Simulation summary

HSE06 + spin-orbit coupling run on Ba2AlTaO6 (Fm-3m), holes finished: Seebeck coefficient at 900 K and a carrier concentration of 1e+18 cm⁻³ = 857 μV K⁻¹, Seebeck coefficient at 900 K and a carrier concentration of 1e+19 cm⁻³ = 658 μV K⁻¹, Seebeck coefficient at 900 K and a carrier concentration of 1e+20 cm⁻³ = 460 μV K⁻¹, Seebeck coefficient at 900 K and a carrier concentration of 1e+21 cm⁻³ = 263 μV K⁻¹
r2SCAN + spin-orbit coupling run on CuRbC2 (P42/mmc, #131), positive charge carriers (holes) finished: Seebeck coefficient at 900 K and a carrier concentration of 1e+18 cm⁻³ = 841 μV K⁻¹, Seebeck coefficient at 900 K and a carrier concentration of 1e+19 cm⁻³ = 643 μV K⁻¹, Seebeck coefficient at 900 K and a carrier concentration of 1e+20 cm⁻³ = 444 μV K⁻¹, Seebeck coefficient at 900 K and a carrier concentration of 1e+21 cm⁻³ = 245 μV K⁻¹